| crystal | space group | functional | result |
|---|---|---|---|
| NaAlS2 | I-42d, No. 122 | r2SCAN meta-GGA | mean atomic volume 22.5 Å^3/atom |
| BaLaFe7 | R-3m | DFT (PBE) | PBE magnetocrystalline anisotropy field -1.2 T; magnetic hardness parameter κ (PBE) 0.00; upper bound on the energy product (PBE) 0 kJ/m³; PBE magnetic polarization μ_0M 1.22 T |